Simulation summary

[DFT-PBEsol] FrCs3Br4Cl4 [Amm2]: polycrystalline shear modulus in the Voigt-Reuss-Hill approximation = 4.61 GPa, E_VRH = 11.87 GPa, frequency of the highest optical mode at Γ in the computed cell = 242.3 cm⁻¹, alloy formation enthalpy from the C2/m parent compounds FrBrCl and CsBrCl = 0.529 meV/atom, Voigt-Reuss-Hill Poisson ratio ν_VRH = 0.289, polycrystalline longitudinal sound velocity = 2.046 km/s
[AM05] BaCdPt2In [F222]: mean atomic volume = 23.4 Å^3/atom
[BEEF-vdW] gamma TiAl, -1% strain applied along the [001] axis: mean atomic volume = 16.1 Å^3/atom
[DFT-HSE06] Ru3ZnSi2 [P4/mmm]: density of states within about 0.2 eV of the Fermi energy = 0.342 states/eV per atom
[r2SCAN+rVV10] BaBi2Se4 [R-3m]: m_h* (harmonic average over directions) = 0.454 m₀
[PET-OMAD-S (machine-learned potential)] Na2SnZrS4 [P2/m]: B_0 = 42 GPa
[HSE06+D3(BJ)] InAt3 [C2/m]: theoretical VBM–CBM gap = 1.42 eV
[DFT-r2SCAN] ZrNbV4 [F-43m], lattice parameters set to TaNbV4 values: density of states within about 0.2 eV of the Fermi energy = 1.611 states/eV per atom, orientationally averaged unscreened plasma frequency = 3.841 eV, bulk resistivity × MFP, directional mean = 8.299 10⁻¹⁶ Ω m²
[vdW-DF3-opt2] RuPt [P4/mmm], +3.6% shear strain between [100] and [001] (remark: without LO-TO splitting): highest phonon wavenumber at q = 0 (without LO–TO splitting) = 217 cm⁻¹
[MACE-MPA-0 (machine-learned potential)] Ti3TaN [Pm-3m]: B_0 = 169 GPa
[DFT-r2SCAN] FeCoGe4 [Cmmm]: density of states within about 0.4 eV of the Fermi energy = 0.242 states/eV per atom, spin polarization near the Fermi level = 66.41 %, largest single-site spin moment (m_max) = 0.824 μB
[DFT-PBEsol] MgLaAlPb2 [P3m1]: lowest zone-center optical phonon frequency (negative if imaginary) = 52.58 cm⁻¹
[HSE06+D3] YHBrI [P63mc], -1% strain applied along the [0001] axis: unit-cell edge length a = 3.900 Å, c-axis length = 14.94 Å, crystallographic density D_x = 5.008 g/cm3, mean nearest-neighbor separation = 2.625 Å, shortest Y–neighbor distance in the first coordination shell = 2.252 Å, maximum first-shell Y–neighbour separation r_max = 2.252 Å
[DFT-PBEsol] CoBi2O6 [P-31m] (remark: doubtful: the cells may be in different spin or electronic states, so their differences needn't come from the stated change): largest single-site spin moment (m_max) = 1.958 μB
[DFT-PBEsol] ScInGa2N4 [C2/m], lattice parameters set to ScInAl2N4 values: theoretical lowest direct band-gap energy E_dir = 2.057 eV
[DFT-r2SCAN] Cd5Ag [P4/mmm]: ρλ along the c-axis = 8.524 10⁻¹⁶ Ω m²
[r2SCAN+D3(BJ)] InGa3Te2Se2 [R3m]: m_h* (harmonic average over directions) = 0.228 m₀
[DFT-PBEsol] AgAl5 [Pmmm]: Debye temperature (elastic) = 324.6 K
[TM] CsBC [P63/mmc]: density of states within about 0.2 eV of the Fermi energy = 0.081 states/eV per atom
[WC] Mg6HgO7 [R-3m]: mean atomic volume = 10.2 Å^3/atom
[SOGGA] LaScO3 [P-6m2]: m_h* (harmonic average over directions) = 1.476 m₀, polycrystalline shear modulus in the Voigt-Reuss-Hill approximation = 37.93 GPa, E_VRH = 102.7 GPa, elastic stiffness constant C11 = 157.8 GPa, elastic stiffness constant C12 = 104.9 GPa
[DFT-PBEsol] LuRu2Ga2B [P4/mmm]: lowest zone-center optical phonon frequency (negative if imaginary) = 34.47 cm⁻¹, ρ_ph(300 K) in the ab plane = 30.34 μΩ-cm, c-axis electron-phonon resistivity at 300 K = 31.50 μΩ-cm, electron-phonon coupling strength λ = 0.321, mean free path of electrons at 300 K = 7.730 nm
[DFT-HSE06] KCuCl2 [I-42d], (001) in-plane biaxial strain of -1.5%: theoretical lowest direct band-gap energy E_dir = 3.113 eV
[DFT-HSE06] In3Ga2P4As [Imm2] (remark: without LO-TO splitting): highest phonon wavenumber at q = 0 (without LO–TO splitting) = 356 cm⁻¹
[DFT-r2SCAN] CoPtAl2 [Pmc21]: density of states within about 0.2 eV of the Fermi energy = 0.533 states/eV per atom
[DFT-r2SCAN] Pt5ZnAl2 [Cmmm]: mean atomic volume = 14.5 Å^3/atom
[DFT (LDA)] LiAgS [F-43m]: lowest zone-center optical phonon frequency (negative if imaginary) = 162.9 cm⁻¹
[DFT-r2SCAN] In4GaAl3As8 [I-4m2]: enthalpy of formation = -0.47 eV atom⁻¹
[DFT-PBEsol] Li2Ta2SeS3 [P3m1]: B_0 = 87 GPa
[PET-OMat-S (machine-learned potential)] B6As3PSb2 [P1]: polycrystalline shear modulus in the Voigt-Reuss-Hill approximation = 102.6 GPa, E_VRH = 238.3 GPa, frequency of the highest optical mode at Γ in the computed cell = 713.6 cm⁻¹, alloy formation enthalpy from the Imm2 parent compounds B3As2Sb and B3P2Sb = 3.357 meV/atom, Voigt-Reuss-Hill Poisson ratio ν_VRH = 0.161, Vickers hardness (empirical model) = 15.50 GPa
[vdW-DF3-opt2] BaZn2GeSi [I4mm]: mean atomic volume = 20.8 Å^3/atom
[DFT-HSE06] Sn2GeSi [R3m], (0001) in-plane biaxial strain of -1.5%: theoretical VBM–CBM gap = 0.62 eV